{"formula": "a-InGaZnO4 at a low density of 4.75 g/cm³", "case": "Ga atom (neighbours O at 1.85, 1.85, 1.87 and 1.88 Å; nearest metal In at 3.06 Å; 3.54 Å from the defect) at an O vacancy holding one H (charge 0; as H on metal; the missing O was bonded to 2 In and 1 Ga; nearest metals Ga at 1.7 Å, In at 2.7 Å, Zn at 3.3 Å, Ga at 3.3 Å and In at 3.4 Å)", "xc": "r2SCAN", "remark": "not checked against measurements; a learned potential made the glass; this method's Ga and In couplings were 30 to 70% too small in two measured radicals; the isotropic part lacks core polarization", "isotropic average Tr(A)/3 of the ⁶⁹Ga hyperfine tensor [MHz]": 83.4, "principal ⁶⁹Ga hyperfine coupling constant of smallest magnitude [MHz]": 81.4, "principal ⁶⁹Ga HFCC (middle in magnitude) [MHz]": 83.6, "gallium-69 principal hyperfine parameter A of largest magnitude [MHz]": 85.1}
{"formula": "amorphous In-Ga oxide (In:Ga = 1:5)", "case": "Ga atom (neighbours O at 1.90, 1.92, 1.93 and 2.06 Å; nearest metal Ga at 2.79 Å; 1.58 Å from the defect) at an O vacancy (charge +1; the missing O was bonded to 1 In and 2 Ga; nearest metals Ga at 1.6 Å, Ga at 1.7 Å, In at 2.6 Å, Ga at 3.3 Å and In at 3.7 Å)", "xc": "HSE06 on r2SCAN geometries", "remark": "not checked against measurements; a learned potential made the glass; this method's Ga and In couplings were 30 to 70% too small in two measured radicals; the isotropic part lacks core polarization; this form is never the stable one in HSE06", "isotropic average Tr(A)/3 of the ⁶⁹Ga hyperfine tensor [MHz]": 719, "principal ⁶⁹Ga hyperfine coupling constant of smallest magnitude [MHz]": 691, "principal ⁶⁹Ga HFCC (middle in magnitude) [MHz]": 692, "gallium-69 principal hyperfine parameter A of largest magnitude [MHz]": 773}
{"formula": "amorphous Ga2O3", "case": "Ga atom (neighbours O at 1.88, 1.89, 1.90, 2.01 and 2.09 Å; nearest metal Ga at 2.80 Å; 4.26 Å from the defect) at an O vacancy (charge +1; the missing O was bonded to 2 Ga; nearest metals Ga at 1.8 Å, Ga at 1.9 Å, Ga at 2.6 Å, Ga at 3.6 Å and Ga at 3.6 Å)", "xc": "HSE06 on r2SCAN geometries", "remark": "not checked against measurements; a learned potential made the glass; the structure isn't a minimum in HSE06; this method's Ga and In couplings were 30 to 70% too small in two measured radicals; the isotropic part lacks core polarization; this form is never the stable one in HSE06", "isotropic average Tr(A)/3 of the ⁶⁹Ga hyperfine tensor [MHz]": 24.8, "principal ⁶⁹Ga hyperfine coupling constant of smallest magnitude [MHz]": 23.5, "principal ⁶⁹Ga HFCC (middle in magnitude) [MHz]": 23.6, "gallium-69 principal hyperfine parameter A of largest magnitude [MHz]": 27.5}
{"formula": "amorphous GaZnO_x (Ga/Zn = 5/1)", "case": "Ga atom (neighbours O at 1.91, 1.95, 2.03 and 2.16 Å; nearest metal Ga at 2.86 Å; 2.02 Å from the defect) with the most spin in its sphere at an O vacancy (charge +1; the missing O was bonded to 2 Ga and 2 Zn; nearest metals Ga at 2.0 Å, Ga at 2.1 Å, Zn at 2.5 Å, Zn at 2.7 Å and Ga at 3.1 Å)", "xc": "r2SCAN", "remark": "not checked against measurements; a learned potential made the glass; this method's Ga and In couplings were 30 to 70% too small in two measured radicals; the isotropic part lacks core polarization; this form is never the stable one in HSE06", "isotropic average Tr(A)/3 of the ⁶⁹Ga hyperfine tensor [MHz]": 3895, "principal ⁶⁹Ga hyperfine coupling constant of smallest magnitude [MHz]": 3845, "principal ⁶⁹Ga HFCC (middle in magnitude) [MHz]": 3851, "gallium-69 principal hyperfine parameter A of largest magnitude [MHz]": 3989}
{"formula": "a-InGaZnO (In:Ga:Zn = 1:3:6)", "case": "Ga atom (neighbours O at 1.85, 1.87, 1.99 and 2.30 Å; nearest metal Ga at 2.61 Å; 4.3 Å from the defect) at an O vacancy holding one H (charge 0; as H on metal; the missing O was bonded to 1 Ga and 3 Zn; nearest metals Zn at 1.5 Å, Ga at 2.1 Å, Zn at 2.6 Å, Zn at 3.1 Å and Ga at 3.2 Å)", "xc": "LAK on r2SCAN geometries", "remark": "not checked against measurements; a learned potential made the glass; the isotropic part lacks core polarization; this form is never the stable one in HSE06", "isotropic average Tr(A)/3 of the ⁶⁹Ga hyperfine tensor [MHz]": 1246, "principal ⁶⁹Ga hyperfine coupling constant of smallest magnitude [MHz]": 1190, "principal ⁶⁹Ga HFCC (middle in magnitude) [MHz]": 1193, "gallium-69 principal hyperfine parameter A of largest magnitude [MHz]": 1356}
{"formula": "amorphous GaZnO_x (Ga/Zn = 1/1)", "case": "Ga atom (neighbours O at 1.85, 1.86, 1.87 and 1.88 Å; nearest metal Zn at 3.00 Å; 4.25 Å from the defect) at an O vacancy (charge +1; the missing O was bonded to 2 Ga and 2 Zn; nearest metals Ga at 1.7 Å, Zn at 2.0 Å, Ga at 2.5 Å, Zn at 2.7 Å and Zn at 2.9 Å)", "xc": "LAK on r2SCAN geometries", "remark": "not checked against measurements; a learned potential made the glass; the isotropic part lacks core polarization; this form is never the stable one in HSE06", "isotropic average Tr(A)/3 of the ⁶⁹Ga hyperfine tensor [MHz]": 113, "principal ⁶⁹Ga hyperfine coupling constant of smallest magnitude [MHz]": 109, "principal ⁶⁹Ga HFCC (middle in magnitude) [MHz]": 109, "gallium-69 principal hyperfine parameter A of largest magnitude [MHz]": 122}
{"formula": "amorphous GaZnO_x (Ga/Zn = 2/1)", "case": "Ga atom (neighbours O at 1.85, 1.87, 1.92 and 1.97 Å; nearest metal Ga at 2.92 Å; 2.21 Å from the defect) at an O vacancy (charge +1; the missing O was bonded to 3 Ga; nearest metals Ga at 1.6 Å, Ga at 1.9 Å, Ga at 2.2 Å, Zn at 3.4 Å and Ga at 3.5 Å)", "xc": "LAK on r2SCAN geometries", "remark": "not checked against measurements; a learned potential made the glass; the isotropic part lacks core polarization; this form is never the stable one in HSE06", "isotropic average Tr(A)/3 of the ⁶⁹Ga hyperfine tensor [MHz]": -5.1, "principal ⁶⁹Ga hyperfine coupling constant of smallest magnitude [MHz]": 9.1, "principal ⁶⁹Ga HFCC (middle in magnitude) [MHz]": -11.6, "gallium-69 principal hyperfine parameter A of largest magnitude [MHz]": -12.8}
{"formula": "a-InGaZnO (In:Ga:Zn = 1:2:1)", "case": "Ga atom (neighbours O at 1.89, 1.90 and 1.93 Å; nearest metal Ga at 2.88 Å; 1.68 Å from the defect) with the most spin in its sphere at an O vacancy (charge +1; the missing O was bonded to 2 Ga and 1 Zn; nearest metals Ga at 1.7 Å, Zn at 2.0 Å, Ga at 2.6 Å, Zn at 3.4 Å and Ga at 3.5 Å)", "xc": "HSE06 on r2SCAN geometries", "remark": "not checked against measurements; a learned potential made the glass; this method's Ga and In couplings were 30 to 70% too small in two measured radicals; the isotropic part lacks core polarization; this form is never the stable one in HSE06", "isotropic average Tr(A)/3 of the ⁶⁹Ga hyperfine tensor [MHz]": 3454, "principal ⁶⁹Ga hyperfine coupling constant of smallest magnitude [MHz]": 3372, "principal ⁶⁹Ga HFCC (middle in magnitude) [MHz]": 3372, "gallium-69 principal hyperfine parameter A of largest magnitude [MHz]": 3619}
{"formula": "amorphous GaZnO_x (Ga/Zn = 1/5)", "case": "Ga atom (neighbours O at 1.87, 1.95 and 1.97 Å; H at 1.77 Å; nearest metal Zn at 2.71 Å; 1.63 Å from the defect) with the most spin in its sphere at an O vacancy holding one H (charge 0; as H on metal; the missing O was bonded to 1 Ga and 3 Zn; nearest metals Ga at 1.6 Å, Zn at 2.0 Å, Zn at 2.1 Å, Zn at 2.8 Å and Ga at 3.2 Å)", "xc": "HSE06 on r2SCAN geometries", "remark": "not checked against measurements; a learned potential made the glass; this method's Ga and In couplings were 30 to 70% too small in two measured radicals; the isotropic part lacks core polarization; this form is never the stable one in HSE06", "isotropic average Tr(A)/3 of the ⁶⁹Ga hyperfine tensor [MHz]": 1297, "principal ⁶⁹Ga hyperfine coupling constant of smallest magnitude [MHz]": 1239, "principal ⁶⁹Ga HFCC (middle in magnitude) [MHz]": 1245, "gallium-69 principal hyperfine parameter A of largest magnitude [MHz]": 1406}